We ran DFT-PBEsol on diffusion of the N vacancy along the (11-22) twin boundary in WC-type TaN (remark: not checked against measurements) and found that its E_seg relative to the same defect in bulk TaN (negative = bound) is -1.46 eV.